DFT results

RPBE run on rock-salt ZrN (space group Fm-3m), (100) surface finished: RPBE molecular adsorption energy of H2O = -0.32 eV
RPBE run on LiNiRuSi (space group F-43m), (110) surface finished: RPBE molecular adsorption energy of H2O = -0.46 eV
RPBE run on Ba1 Nb7 O9(001) surface (space group P4/mmm) finished: RPBE molecular adsorption energy of H2O = -0.57 eV
RPBE run on full-Heusler Co2FeGe(110) surface finished: RPBE molecular adsorption energy of H2O = -0.19 eV